compound & space group & functional & rigidity modulus [GPa] & Young's modulus [GPa] & Poisson's ratio ν & density [g/cm3] & bulk modulus B [GPa] & universal elastic anisotropy (A_U) \\
\hline
Ag6Al6Ca & Immm, #71 & DFT-r2SCAN & 40.3 & 105 & 0.30 & 6.18 & 89.4 & 0.27 \\
Ni2SiTi & P63/mmc, #194 & DFT-r2SCAN & 105 & 267 & 0.28 & 6.50 & 200 & 0.14 \\
GePdTe3 & C2/m, #12 & r2SCAN+rVV10 & 13.6 & 34.5 & 0.27 & 6.18 & 21.2 & 2.5 \\
Ba3Fe2O7 & I4/mmm & r2SCAN+U & 57.9 & 149 & 0.28 & 6.31 & 115 & 0.33 \\
Ir3Zn7 & C2/m, #12 & DFT-r2SCAN & 65.2 & 174 & 0.33 & 12.6 & 175 & 1.1 \\
Cu2O5Pr2 & Pbam, #55 & DFT-r2SCAN & 60.3 & 158 & 0.31 & 7.41 & 135 & 1.5 \\
InIr2Ti & P4/mmm, #123 & DFT-r2SCAN & 81.6 & 216 & 0.33 & 14.3 & 206 & 0.35 \\
CaSc2Te4 & P2/m & r2SCAN+rVV10 & 26.1 & 64.3 & 0.23 & 4.88 & 39.4 & 0.61 \\